We ran r2SCAN on the P_S defect (site 3 of 3) in AgCsTeS3 (#14) (sublattice concentration 1/12) and found that its substitution energy is 1.82 eV.
We ran r2SCAN on IrCoTa2Ge2 (#35) and found that its volume is 17.4 Å³/atom.